{"compound": "NaAuSnTe₂", "space_group": "No. 13", "method": "r²SCAN+rVV10", "Bader volume averaged over Na sites [Å3]": 10.5, "Bader volume averaged over Au sites [Å3]": 27.9, "Bader volume averaged over Sn sites [Å3]": 25.0, "Bader volume averaged over Te sites [Å3]": 43.8}
{"compound": "CuAlSiSe₄", "space_group": "No. 82", "method": "r2SCAN meta-GGA", "Bader volume averaged over Cu sites [Å3]": 15.3, "Bader volume averaged over Al sites [Å3]": 6.5, "Bader volume averaged over Si sites [Å3]": 8.8, "Bader volume averaged over Se sites [Å3]": 33.0}
{"compound": "Y₃Mg₃IrCuAg", "space_group": "No. 174", "method": "r2SCAN meta-GGA", "Bader volume averaged over Y sites [Å3]": 17.4, "Bader volume averaged over Mg sites [Å3]": 8.8, "Bader volume averaged over Ir sites [Å3]": 40.8, "Bader volume averaged over Cu sites [Å3]": 39.5, "Bader volume averaged over Ag sites [Å3]": 37.7}
{"compound": "C₁₄H₁₂N₂O₃", "space_group": "No. 2", "method": "r²SCAN+rVV10", "Bader volume averaged over C sites [Å3]": 9.4, "Bader volume averaged over H sites [Å3]": 5.4, "Bader volume averaged over O sites [Å3]": 15.9, "Bader volume averaged over N sites [Å3]": 14.0}
{"compound": "KSrAsCl₆", "space_group": "No. 149", "method": "r²SCAN+rVV10", "Bader volume averaged over K sites [Å3]": 21.9, "Bader volume averaged over Sr sites [Å3]": 19.0, "Bader volume averaged over As sites [Å3]": 14.0, "Bader volume averaged over Cl sites [Å3]": 35.2}
{"compound": "Nb₂PSe₁₀", "space_group": "No. 18", "method": "r²SCAN+rVV10", "Bader volume averaged over Nb sites [Å3]": 13.4, "Bader volume averaged over P sites [Å3]": 14.7, "Bader volume averaged over Se sites [Å3]": 30.1}
{"compound": "ZrPd4Pt", "space_group": "Cmmm", "method": "r2SCAN meta-GGA", "Bader volume averaged over Zr sites [Å3]": 11.9, "Bader volume averaged over Pd sites [Å3]": 16.0, "Bader volume averaged over Pt sites [Å3]": 18.6}
{"compound": "Sc₂Pt₂Au", "space_group": "No. 127", "method": "r2SCAN meta-GGA", "Bader volume averaged over Sc sites [Å3]": 10.2, "Bader volume averaged over Pt sites [Å3]": 23.6, "Bader volume averaged over Au sites [Å3]": 24.0}
{"compound": "NaTl₂ScCl₆", "space_group": "No. 14", "method": "r²SCAN+rVV10", "Bader volume averaged over Na sites [Å3]": 8.6, "Bader volume averaged over Tl sites [Å3]": 31.0, "Bader volume averaged over Sc sites [Å3]": 9.5, "Bader volume averaged over Cl sites [Å3]": 30.5}
{"compound": "C14H34B18CoOS4", "space_group": "P1", "method": "r²SCAN+rVV10", "Bader volume averaged over Co sites [Å3]": 8.7, "Bader volume averaged over H sites [Å3]": 8.5, "Bader volume averaged over B sites [Å3]": 5.9, "Bader volume averaged over C sites [Å3]": 10.2, "Bader volume averaged over O sites [Å3]": 16.3, "Bader volume averaged over S sites [Å3]": 25.2}
{"compound": "Ni₅Zn₆", "space_group": "No. 71", "method": "r2SCAN meta-GGA", "Bader volume averaged over Ni sites [Å3]": 12.3, "Bader volume averaged over Zn sites [Å3]": 12.2}
{"compound": "CmPSe₄", "space_group": "No. 2", "method": "r²SCAN+rVV10", "⟨V_Bader⟩(Cm) [Å3]": 20.6, "Bader volume averaged over P sites [Å3]": 14.6, "Bader volume averaged over Se sites [Å3]": 32.5}
{"compound": "SrAuInGa₂", "space_group": "No. 44", "method": "r2SCAN meta-GGA", "Bader volume averaged over Sr sites [Å3]": 19.6, "Bader volume averaged over Au sites [Å3]": 28.8, "Bader volume averaged over In sites [Å3]": 23.0, "Bader volume averaged over Ga sites [Å3]": 21.3}
{"compound": "Mg14FeSn", "space_group": "P-6m2", "method": "r2SCAN meta-GGA", "Bader volume averaged over Mg sites [Å3]": 15.9, "Bader volume averaged over Fe sites [Å3]": 55.2, "Bader volume averaged over Sn sites [Å3]": 53.0}
{"compound": "BaCaSn", "space_group": "P4/nmm", "method": "r2SCAN meta-GGA", "Bader volume averaged over Ba sites [Å3]": 35.1, "Bader volume averaged over Ca sites [Å3]": 16.9, "Bader volume averaged over Sn sites [Å3]": 64.9}
{"compound": "barium platinate", "space_group": "No. 185", "method": "r2SCAN meta-GGA", "Bader volume averaged over Ba sites [Å3]": 23.9, "Bader volume averaged over Pt sites [Å3]": 13.1, "Bader volume averaged over O sites [Å3]": 13.5}
{"compound": "FeRuRh₂", "space_group": "No. 139", "method": "r2SCAN meta-GGA", "Bader volume averaged over Fe sites [Å3]": 9.9, "Bader volume averaged over Ru sites [Å3]": 14.4, "Bader volume averaged over Rh sites [Å3]": 14.6}
{"compound": "Hf₂Zn₃Ga", "space_group": "No. 69", "method": "r2SCAN meta-GGA", "Bader volume averaged over Hf sites [Å3]": 15.5, "Bader volume averaged over Zn sites [Å3]": 16.5, "Bader volume averaged over Ga sites [Å3]": 18.8}
{"compound": "YZr4O9", "space_group": "P1", "method": "r2SCAN meta-GGA", "Bader volume averaged over Y sites [Å3]": 12.2, "Bader volume averaged over Zr sites [Å3]": 10.7, "Bader volume averaged over O sites [Å3]": 13.0}
{"compound": "SrPt₂Sb₂", "space_group": "No. 139", "method": "r2SCAN meta-GGA", "Bader volume averaged over Sr sites [Å3]": 19.9, "Bader volume averaged over Pt sites [Å3]": 25.7, "Bader volume averaged over Sb sites [Å3]": 24.8}
{"compound": "KBiGeS₄", "space_group": "No. 14", "method": "r²SCAN+rVV10", "Bader volume averaged over K sites [Å3]": 21.6, "Bader volume averaged over Bi sites [Å3]": 22.1, "Bader volume averaged over Ge sites [Å3]": 12.3, "Bader volume averaged over S sites [Å3]": 31.2}
{"compound": "Ti₈Co₃Al₄", "space_group": "No. 115", "method": "r2SCAN meta-GGA", "Bader volume averaged over Ti sites [Å3]": 13.7, "Bader volume averaged over Co sites [Å3]": 20.0, "Bader volume averaged over Al sites [Å3]": 15.4}
{"compound": "U₂Co₃Al", "space_group": "No. 194", "method": "r2SCAN meta-GGA", "Bader volume averaged over U sites [Å3]": 18.7, "Bader volume averaged over Co sites [Å3]": 14.5, "Bader volume averaged over Al sites [Å3]": 6.6}
{"compound": "trineptunium octoxide", "space_group": "No. 65", "method": "r²SCAN+U", "Bader volume averaged over Np sites [Å3]": 14.7, "Bader volume averaged over O sites [Å3]": 15.2}